DFT results

Q: What does r²SCAN give for La2NiCu3As4 in P-4m2, no. 115?
A: The interband ε2 (0.5 eV) is 49, the interband ε2 (0.75 eV) is 29, the interband ε2 (1 eV) is 17, the interband ε2 (1.25 eV) is 14, the interband ε2 (1.5 eV) is 18 and the interband ε2 (2 eV) is 20.